Simulation summary

aluminium nitride, complex of a Ge-on-Al substitution and the H interstitial, charge -1, spin 1/2, about Cs symmetry, nucleus: N with 3 Al at 1.85 to 1.87 Å and 1 Ge at 2.10 Å, 2.1 Å from the atom with the most spin / r²SCAN on HSE06 geometries (remark: this charge is never the stable one; in a test radical the isotropic part was over 25% off the all-electron value) / isotropic ¹⁴N hyperfine coupling a 62.4 MHz / axial ¹⁴N hyperfine coupling b (A∥ = a + 2b) 6.23 MHz